DFT results

compound; space group; theory; remark; bulk modulus divided by modulus of rigidity; longitudinal speed of sound [km s⁻¹]; shear sound velocity [km s⁻¹]; Debye velocity [km s⁻¹]; Debye temp. [K]; amorphous limit of the lattice thermal conductivity [W m-1 K-1]; measured
GaTeSe2; P1, No. 1; r2SCAN+rVV10; -; 1.86; 2.51; 1.40; 1.56; 150; 0.31; -
NbWMo6; P4/mmm; r2SCAN; metallic, and in good metals electrons carry most of the heat; 2.15; 6.22; 3.33; 3.72; 440; 1.1; -
MgVRh; P4/nmm; r2SCAN; metallic, and in good metals electrons carry most of the heat; 1.58; 5.32; 3.11; 3.45; 413; 1.0; -
Hf3Pd12Zn; P4/mmm, No. 123; r2SCAN; metallic, and in good metals electrons carry most of the heat; 2.33; 4.80; 2.51; 2.81; 335; 0.88; -
UCoAs2; P4/nmm; r2SCAN; metallic, and in good metals electrons carry most of the heat; 1.60; 4.32; 2.53; 2.80; 318; 0.76; -
BaZn(CN2)2; Pbca, No. 61; r2SCAN; -; 2.33; 4.44; 2.32; 2.60; 312; 0.82; -
RuRh2Pt6; C2/m, No. 12; r2SCAN; metallic, and in good metals electrons carry most of the heat; 2.55; 4.62; 2.35; 2.63; 319; 0.86; -
K; Fm-3m; r2SCAN; metallic, and in good metals electrons carry most of the heat; 2.98; 2.43; 1.17; 1.32; 92; 0.15; "K (Im-3m): Debye temperature = 99 K (calorimetric, heat capacity fit); K (bcc, Im-3m): longitudinal speed of sound = 2600 m/s (293 K), transverse speed of sound = 1230 m/s"
K4CuV5O15Cl; P4, No. 75; r2SCAN; -; 1.92; 4.96; 2.75; 3.06; 359; 0.90; -
Ba4Mg3Ag; P4/mmm, No. 123; r2SCAN; metallic, and in good metals electrons carry most of the heat; 1.71; 2.92; 1.68; 1.86; 162; 0.30; -
MoRh5Zn4; P4/mmm, No. 123; r2SCAN; metallic, and in good metals electrons carry most of the heat; 2.53; 5.51; 2.81; 3.14; 393; 1.1; -
Rb5InPb8; R-3m, No. 166; r2SCAN; -; 2.09; 1.93; 1.04; 1.16; 101; 0.19; -
YRuGa2; P2_1/m, No. 11; r2SCAN; metallic, and in good metals electrons carry most of the heat; 2.19; 4.77; 2.54; 2.84; 323; 0.80; -
MgNi2O4; Cm, No. 8; r2SCAN+U; -; 2.71; 7.38; 3.67; 4.12; 570; 1.8; -
C5H7AgO2; P2_1/c, No. 14; r2SCAN+rVV10; -; 2.62; 3.38; 1.70; 1.91; 276; 0.89; -
CaY2Zn4Si4; Immm; r2SCAN; metallic, and in good metals electrons carry most of the heat; 1.54; 5.79; 3.42; 3.79; 425; 1.0; -
Na6MnSe4; P6_3mc, No. 186; r2SCAN+rVV10; -; 2.46; 3.78; 1.94; 2.17; 223; 0.51; -
ordered Cd0.75Zn0.25S; P-43m, No. 215; r2SCAN; -; 3.16; 4.45; 2.10; 2.36; 244; 0.58; -
C10H8CdCl2N2; Pban, No. 50; r2SCAN+rVV10; -; 3.46; 3.97; 1.81; 2.04; 271; 0.84; -
Mn2Pd6B; P4/mmm; r2SCAN; metallic, and in good metals electrons carry most of the heat; 2.64; 4.97; 2.49; 2.80; 342; 0.93; -
TaVSi; P-62m; r2SCAN; metallic, and in good metals electrons carry most of the heat; 1.64; 6.19; 3.59; 3.98; 485; 1.2; -
Mn2NiGe; P4/mmm, No. 123; r2SCAN; metallic, and in good metals electrons carry most of the heat; 1.62; 5.24; 3.05; 3.38; 427; 1.1; -
NbPd6Cu; P4/mmm; r2SCAN; metallic, and in good metals electrons carry most of the heat; 2.79; 5.00; 2.46; 2.77; 336; 0.92; -
CaSnO3; P21/c; r2SCAN; -; 2.54; 6.08; 3.09; 3.46; 440; 1.2; "CaSnO3 (orthorhombic, Pnma): longitudinal speed of sound = 6.97 km/s (polycrystal); CaSnO3 (perovskite structure, Pnma): transverse speed of sound = 3.87 km/s (polycrystal)"
LaSc2MgCu4; R-3m, No. 166; r2SCAN; metallic, and in good metals electrons carry most of the heat; 2.11; 4.29; 2.31; 2.58; 288; 0.69; -
Mn2Zn5Ga; Pbam, No. 55; r2SCAN; metallic, and in good metals electrons carry most of the heat; 1.58; 4.77; 2.79; 3.09; 382; 0.99; -
TaV5S2; Immm, No. 71; r2SCAN; metallic, and in good metals electrons carry most of the heat; 1.87; 6.14; 3.43; 3.82; 474; 1.3; -
Ba3Ca7; C2/m; r2SCAN; metallic, and in good metals electrons carry most of the heat; 1.80; 3.17; 1.79; 1.99; 162; 0.28; -
CoMnSc2O6; P21/c; r2SCAN+U; -; 2.24; 7.79; 4.12; 4.61; 636; 1.9; -
ordered MgTe0.5Se0.5; R-3m, No. 166; r2SCAN; -; 1.48; 4.88; 2.91; 3.22; 336; 0.73; -
9R polytype of BaIrO3; R-3m, No. 166; r2SCAN; metallic, and in good metals electrons carry most of the heat; 2.91; 4.42; 2.15; 2.41; 298; 0.83; BaIrO3 (3C): Debye temperature = 335 K (calorimetric, low-temperature specific heat)
TmBi2O4Br; P4/mmm, No. 123; r2SCAN; -; 1.76; 3.91; 2.22; 2.47; 286; 0.70; -